Simulation summary

## ZrSi2 in Cmcm, Au migration by the vacancy mechanism, on Zr's site, paired with a vacancy of Zr, axes c < a < b, rich limits set by the pure elements or spontaneous vacancies, ignoring other compounds
PBEsol on r2SCAN geometries results
remark: the same calculation in r2SCAN missed its lab check; diffusion in real samples may be far faster
activation energy for diffusion including vacancy formation in the zirconium-rich limit: 7.17 eV
activation energy for diffusion including vacancy formation in the silicon-rich limit: 4.89 eV